Computed values

## orthorhombic Ba$_2$Cu$_3$S$_5$ (barium copper sulfide) (space group Cmmm), (001)-plane biaxial strain: +1%
PBEsol results
a: 4.628 Å
b-axis lattice constant: 23.63 Å
cell length c: 4.267 Å
crystal density: 4.451 g/cm³
mean nearest-neighbour distance: 2.421 Å
shortest S–X distance (X in the first shell): 2.212 Å

## RbK3Na4S4 (space group I4mm, #107)
r2SCAN results
a: 6.516 Å
cell length c: 14.87 Å
crystal density: 2.224 g/cm³
mean nearest-neighbour distance: 2.933 Å
shortest S–X distance (X in the first shell): 2.777 Å
longest S–X distance (X = first-shell neighbor): 3.407 Å